Computed values

Calculations on 3R-CuRhO2 (+0.8% [1-100] uniaxial strain) with GLLB-SC (remark: doubtful) yield an electron effective mass of 0.57 m0.

Calculations on InScAlN3 (P2_1, No. 4) with PBEsol yield an electron effective mass of 0.44 m0.

Calculations on CaMgTi2O6 (Imm2) with PBE yield an electron effective mass of 0.88 m0.

With GLLB-SC, we obtain for SiO2 (Fd-3m) an electron effective mass of 0.63 m0. When SiO2 (amorphous) is measured, the electron mass is 0.5 m_e (film, tunnelling effective mass, thermally grown thin oxide, Fowler-Nordheim tunnelling).

With PBE+D3(BJ), we obtain for Sb2Te3 (Pnma, No. 62) an electron effective mass of 0.20 m0.

With PBEsol, we obtain for ordered Hf0.25Zr0.75O2 (P-42m, No. 111) an electron effective mass of 0.78 m0.

With PBE, we obtain for ordered Mg0.25Zn0.75O (P-43m, No. 215) an electron effective mass of 0.21 m0.

With PBE+D3(BJ), we obtain for ordered AlSe0.25S0.75 (P3m1, No. 156) an electron effective mass of 0.51 m0.

With PBE, we obtain for SiCO4 (C2, No. 5) an electron effective mass of 0.60 m0.

Calculations on ordered Sn0.125Ge0.875Se (Cm, No. 8) ((001) plane strained biaxially by +2.4%, remaining dimensions unchanged) with r2SCAN+rVV10 (remark: doubtful: the k-points may have missed a band edge, or a crossing of bands) yield an electron effective mass of 0.67 m0.

With LDA (VWN), we obtain for BaAlSiH (P3m1, No. 156) (+0.5% equibiaxial strain in (0001)) an electron effective mass of 0.28 m0.

Calculations on cubic CaSnO3 with vdW-DF yield an electron effective mass of 0.15 m0.